Calculated properties

V8CN2 (C2/m) by r2SCAN → density of states at the Fermi level 0.61 per eV per atom
AmIrO₆Ra₂ (Fm3̄m, no. 225) by r2SCAN → density of states at the Fermi level 0.22 per eV per atom
B₄MnTb (Pbam, no. 55) by r2SCAN → density of states at the Fermi level 0.25 per eV per atom
CrFe₄Rh₅ (P4/mmm, no. 123) by r2SCAN → density of states at the Fermi level 0.70 per eV per atom
Al₈Ni₄Zr (I4/mmm, no. 139) by r2SCAN → density of states at the Fermi level 0.46 per eV per atom
Al₂Au₄Sn (R3̄m, no. 166) by r2SCAN → density of states at the Fermi level 0.25 per eV per atom
CoO₆RhSr₂ (C2/m, no. 12) by r2SCAN+U → density of states at the Fermi level 0.23 per eV per atom
CrMnS₄V (Cm, no. 8) by r2SCAN → density of states at the Fermi level 0.081 per eV per atom
MnNi₂Se₄ (C2/m, no. 12) by r2SCAN → density of states at the Fermi level 0.49 per eV per atom
TiFe4Rh (F-43m) by r2SCAN → density of states at the Fermi level 0.85 per eV per atom
Ga₅La₅Zn₂ (C2/m, no. 12) by r2SCAN → density of states at the Fermi level 0.57 per eV per atom
Sc4HfRu5 (P4/mmm) by r2SCAN → density of states at the Fermi level 0.59 per eV per atom